Calculated properties

crystal  space group  system  method  result  measured
Cu₃K₂F₁₁  Immm, orthorhombic  -  r²SCAN  calculated lowest direct bandgap 1.04 eV  -
BeCaGe  P4/nmm, tetragonal  -  r²SCAN  calculated density 3.62 g/cm3; atomization energy per atom 3.70 eV per atom; density of states at the Fermi level 0.097 per eV per atom  -
GdAuPb  F-43m  -  GGA-PBE  maximum local magnetic moment 6.95 μ_B; μ_0M 0.00 T; unsigned degree of spin polarisation at E_F 0.0 %; magnetic energy difference ΔE = E_other − E_FM (lowest-energy other order) -5 meV per magnetic atom  -
PdHgSe₂  C2/m, monoclinic  -  r²SCAN+rVV10  lowest zone-center optical phonon frequency 49 cm⁻¹; frequency of the highest optical mode at the Γ point (LO–TO splitting included) 241 cm⁻¹  -
YOsI  P-3m1  -  r²SCAN+rVV10  calculated density 7.74 g/cm3; decomposition energy ΔE_d (compound minus competing phases) 15 meV atom⁻¹; atomization energy per atom 5.70 eV per atom; density of states at the Fermi level 0.40 per eV per atom  -
ordered K₀.₅Na₀.₅Si₄  P3m1, trigonal  -  r²SCAN+rVV10  volume 23.9 Å3/atom  -
V₂CrGaO₆  R3, rhombohedral  element: V  PBEsol+U+V (U and V by linear response)  highest PBEsol+U+V on-site magnetic moment 2.44 μ_B  -
CoPS (cobalt phosphosulfide)  P2₁/c, monoclinic  -  HSE  calculated lowest direct bandgap 0.94 eV  -
K5Ni2F12  R3m  -  r²SCAN+U  volume 16.1 Å3/atom  -
FeMnTh  Imma, orthorhombic  -  r²SCAN  maximum local magnetic moment 3.33 μ_B; μ_0M 0.00 T; unsigned degree of spin polarisation at E_F 0.0 %; magnetic energy difference ΔE = E_other − E_FM (lowest-energy other order) -18 meV per magnetic atom  -
CrCs₄P₃  I4/m, tetragonal  -  r²SCAN+rVV10  magnetic moment per atom 0.25 μB/atom  -
Cr₆CSb₂N  Fm-3m, cubic  without spin polarization  GGA-PBE  volume 12.1 Å3/atom  -
Li₂PtH₆ (lithium hexahydridoplatinate(IV))  Fm-3m, cubic  -  GGA-PBEsol  calculated E_gap 2.54 eV  -
CrGe2O6  Amm2  -  r²SCAN+U  E_f -1.95 eV per atom  -
BaHg  Pm-3m  -  r²SCAN  magnetic moment per atom 0.00 μB/atom  -
TaMn  Pm-3m  -  r²SCAN  calculated density 13.87 g/cm3; decomposition energy ΔE_d (compound minus competing phases) -56 meV atom⁻¹; atomization energy per atom 5.72 eV per atom; density of states at the Fermi level 0.22 per eV per atom  -
HfSrSiO₅  C2/c, monoclinic  -  DD-r²SCANH with spin-orbit coupling  lowest direct band-to-band transition energy minus band gap in DD-r2SCANH 0.05 eV  -
AgRbO₂  Pmmm, orthorhombic  -  HSE  calculated lowest direct bandgap 2.78 eV  -
rock salt cesium iodide  -  -  GGA-PBE  magnetic moment per atom 0.00 μB/atom  -
SnCu₂Sr₂Se₄  R-3m, rhombohedral  -  r²SCAN  magnetic moment per atom 0.00 μB/atom  -
smithsonite (zinc carbonate)  R-3c, rhombohedral  -  r²SCAN  E_f -1.57 eV per atom  formation enthalpy = -194.2 kcal/mol (precipitated)
AcLiSiO₄  Pbcn, orthorhombic  -  HSE  calculated E_gap 6.48 eV  -
Bi₂SiO₄Cl₂  C2/c, monoclinic  (100) surface plane  r²SCAN+rVV10  specific surface energy 0.30 J m-2  -
Sn₄RuLi  I4/mcm, tetragonal  -  rev-vdW-DF2  magnetic moment per atom 0.00 μB/atom  -